Simulation summary

- CdPb5O6, sheet, +0.5% uniaxial strain in its plane, at right angles to a shortest lattice vector: HSE06@PBE (remark: doubtful) electron affinity (EA) 2.11 eV
- ZrSnSSe3, sheet: HSEsol (remark: doubtful: the step to a band edge, which was taken from another method's bands, may not hold here) electron affinity (EA) 6.18 eV
- ordered ZrS<sub>0.25</sub>Se<sub>1.75</sub>, 2D form, isotropic in-plane strain of +1.5%: WC electron affinity (EA) 5.18 eV
- Ge<sub>4</sub>NH<sub>4</sub>Br, 2D form: HSE06@PBE (remark: doubtful) electron affinity (EA) 3.01 eV
- VS2, sheet: PBE electron affinity (EA) 5.88 eV
- PbO, 2D form, isotropic in-plane strain of +1%: AM05 electron affinity (EA) 1.72 eV
- W2S3Se, sheet: HSE06 (remark: doubtful) electron affinity (EA) 3.88 eV
- GeSb<sub>2</sub>Se<sub>2</sub>Te<sub>2</sub>, 2D form, uniaxial strain ε<sub>yy</sub> = -1%, y in-plane and ⊥ shortest lattice vector: LDA (remark: doubtful) electron affinity (EA) 4.06 eV
- MoSeTe, 2D form: HSE06 (remark: doubtful) electron affinity (EA) 3.19 eV
- PbBi<sub>2</sub>Se<sub>4</sub>, 2D form, uniaxial strain ε<sub>yy</sub> = +2%, y in-plane and ⊥ shortest lattice vector: PBE electron affinity (EA) 5.14 eV
- HAlO<sub>2</sub>, 2D form, uniaxial strain ε<sub>yy</sub> = +1.2%, y in-plane and ⊥ shortest lattice vector: PBEsol electron affinity (EA) 1.40 eV
- Sb<sub>3</sub>InSe<sub>2</sub>Te<sub>4</sub>, 2D form: PBE (remark: doubtful) electron affinity (EA) 4.43 eV